First-principles data

Task: estimate the HSE06 result for an interstitial H atom neighboring Ti replacing Hf in ordered Hf0.5Zr0.5O2 (Pc, monoclinic) (chemically ordered alloy).
Answer: metastable (0/−) defect level above the top of the valence band 4.63 eV, metastable (0/−) defect level below the bottom of the conduction band 0.95 eV, metastable (−/2−) defect level above the top of the valence band 3.87 eV and metastable (−/2−) defect level below the bottom of the conduction band 1.71 eV

Task: estimate the r2SCAN result for Si replacing Al in alpha-alumina (R-3c, rhombohedral).
Answer: metastable (+/0) defect level above the top of the valence band 6.78 eV and metastable (0/−) defect level above the top of the valence band 5.79 eV

Task: estimate the HSE06 result for an interstitial Li atom neighboring Y replacing Hf in monoclinic hafnium oxide (remark: some electrons of Y_Hf–Li_i(-2) may be the host's own).
Answer: metastable (−/2−) defect level above the top of the valence band 5.60 eV and metastable (−/2−) defect level below the bottom of the conduction band 0.08 eV

Task: estimate the r2SCAN result for Ta replacing Zr neighboring Sr replacing Zr in m-zirconia.
Answer: metastable (0/−) defect level above the top of the valence band 0.30 eV

Task: estimate the r2SCAN result for a vacancy on the Si sublattice in alpha-quartz silica.
Answer: metastable (0/−) defect level above the top of the valence band 3.29 eV